{"formula": "β-Si₃N₄(0001) with 6.0 surface NH₂ and 6.0 surface NH species per square nanometre", "case": "reaction N-H* + SiH3(NSi2H6) → N-SiH3* + disilazane (first ligand exchange), 1.50 nm² cell", "xc": "r2SCAN+rVV10", "Si-N bond length of the newly formed bond in the product [Å]": 1.71}